According to r2SCAN + spin-orbit coupling, Cs2SeCl6 [Fm-3m] has a magnitude of the valence-band spin splitting of 0.00 meV, a VB spin-splitting coefficient α of 0.00 eV Å, a spin-orbit-induced spin splitting in the conduction band of 0.00 meV and a CB spin-splitting coefficient α of 0.00 eV Å.
According to DFT (r2SCAN), tetragonal ZnRh2Ti3 [P4/mmm, tetragonal] has a bandwidth of hyperbolic dispersion of 0.00 eV and an average interband dielectric loss factor ε″ over the 800–2500 nm band of 38.
At the DFT (r2SCAN) level, hexagonal In2Pd4YCa [P-6m2, hexagonal] shows a ΔEf of -0.80 eV per atom.
According to DFT (r2SCAN), Sr2PtGa3 [Pmm2] has an elastic shear modulus of 24.4 GPa, a Young's modulus (Y) of 63.3 GPa, a Poisson's ratio (μ) of 0.30, a density of 6.45 g/cm3, a bulk modulus B of 47.5 GPa and a universal anisotropy index A^U of 1.1.
At the DFT (r2SCAN) level, CaYGa [Cmcm] shows a m(Ca) of 0.03 μB.
According to DFT (r2SCAN), LaRu2PdGa4 [R-3m] has a ΔEf of -0.50 eV per atom.
According to r2SCAN+U shifted to the HSE06 gap, triclinic Mn2P3O11 [P-1, triclinic] has a refractive index extrapolated to infinite wavelength of 1.98, an electronic dielectric constant of 3.91, a real part of the complex refractive index at 589 nm of 2.24, a long-wavelength refractive-index anisotropy of 0.220, a birefringence at 589 nm of 0.738 and a direct absorption onset at α = 1 μm⁻¹ of 1.90 eV.
According to GW (G0W0@r2SCAN), monoclinic Hg2SO4 [P2/c, monoclinic] has a computed minimum direct energy gap of 4.96 eV, a quasiparticle weight at the valence band maximum of 0.80, a quasiparticle weight at the conduction band minimum of 0.83, a computed electronic band gap Eg with SOC included of 3.98 eV and a computed smallest direct gap including spin–orbit coupling (SOC) of 4.95 eV.
At the r2SCAN+U level, 6H-CoBa3Sb2O9 shows an elastic shear modulus of 46.5 GPa, a Young's modulus (Y) of 123 GPa, a Poisson's ratio (μ) of 0.32, a density of 6.59 g/cm3, a bulk modulus B of 114 GPa and a universal anisotropy index A^U of 0.96.
According to r2SCAN+U, Na2LiUCl6 [R3] has a separation of the two highest valence bands in the VBM spin channel of 0.00 eV.
According to r2SCAN+rVV10, orthorhombic SnInF3 [Cmc2_1, orthorhombic] has an a-axis hole mass mh,a of 0.89 m₀, a mh* (∥ c) of 1.6 m₀ and a hole effective mass along the b axis of 15 m₀.
At the DFT (r2SCAN) level, tetragonal Ga3Ir4MgLa2 [P-4m2, tetragonal] shows an avg. Bader charge (La) of 1.65 e, an avg. Bader charge (Mg) of 1.54 e, an avg. Bader charge (Ir) of -1.47 e and an avg. Bader charge (Ga) of 0.35 e.
According to DFT (r2SCAN), Heusler SnPd2Dy has a reflectance (λ = 450 nm) of 24 %, a reflectance (λ = 550 nm) of 54 %, a reflectance (λ = 633 nm) of 56 % and a reflectance (λ = 650 nm) of 58 %.
At the DFT (r2SCAN) level, orthorhombic NiMn2Ge2 [Pmc2_1, orthorhombic] shows a 3d-projected electron count per Mn site in the occupied bands of 5.7, a centre of gravity of the occupied Mn 3d states with respect to the Fermi energy of -2.93 eV, a 3d-projected electron count per Ni site in the occupied bands of 8.9, a centre of gravity of the occupied Ni 3d states with respect to the Fermi energy of -1.83 eV, a 4s-projected electron count per Ge site in the occupied bands of 1.5 and a centre of gravity of the occupied Ge 4s states with respect to the Fermi energy of -9.18 eV.
According to DFT (r2SCAN), orthorhombic Ta4TiB6 [Cmmm, orthorhombic] has an interband imaginary permittivity ε″ at 3 eV of 14 and an interband imaginary permittivity ε″ at 5 eV of 11.
At the DFT (r2SCAN) level, Ca6In2N [Fm-3m] shows an interband imaginary permittivity ε″ at 0.5 eV of 9.3, an interband imaginary permittivity ε″ at 0.75 eV of 3.4, an interband imaginary permittivity ε″ at 1 eV of 1.7, an interband imaginary permittivity ε″ at 1.25 eV of 2.9, an interband imaginary permittivity ε″ at 1.5 eV of 7.0 and an interband imaginary permittivity ε″ at 2 eV of 15.
At the DFT (r2SCAN) level, Ca2ZnSn [P21/m] shows a CIELAB lightness L* of 80, a CIE 1976 a* coordinate of 2, a CIE 1976 b* coordinate of 4 and a C* of 4.
According to DFT (r2SCAN), tetragonal Ni3As [I-4, tetragonal] has a nickel 3d density of states at the Fermi energy per eV per nickel atom of 0.54, an arsenic 4s density of states at the Fermi energy per eV per arsenic atom of 0.046 and an arsenic 4p density of states at the Fermi energy per eV per arsenic atom of 0.24.
According to r2SCAN+rVV10, monoclinic SnCaS2 [P2_1/m, monoclinic] has a hole effective mass along the b axis of 0.11 m₀, an a-axis hole mass mh,a of 0.13 m₀ and a hole effective mass mh* normal to the (001) plane of 13 m₀.
At the DFT (r2SCAN) level, orthorhombic Co2Y6Ge [Immm, orthorhombic] shows a DOS at the Fermi level of 0.68 per eV per atom.
According to DFT (r2SCAN), HfTaMn4 [P-6m2] has a dNN(Mn–Mn) of 2.45 angstrom, a dNN(Ta–Ta) of 2.84 angstrom and a shortest Hf–Mn bond length of 2.92 angstrom.
According to r2SCAN+rVV10, monoclinic Cs4SBrF [P2_1/m, monoclinic] has a CBM effective mass of 0.48 m₀.
At the DFT (r2SCAN) level, Ba2Au4Zn3In [P-4m2] shows a real part of the relative permittivity at 633 nm of -9.4 and an imaginary part of the dielectric function at 633 nm of 18.
At the DFT (r2SCAN) level, monoclinic Ru2La2Ge [C2/c, monoclinic] shows a lanthanum 5d density of states at the Fermi energy per eV per lanthanum atom of 0.26, a lanthanum 4f density of states at the Fermi energy per eV per lanthanum atom of 0.035, a ruthenium 4d density of states at the Fermi energy per eV per ruthenium atom of 0.41, a germanium 4s density of states at the Fermi energy per eV per germanium atom of 0.025 and a germanium 4p density of states at the Fermi energy per eV per germanium atom of 0.16.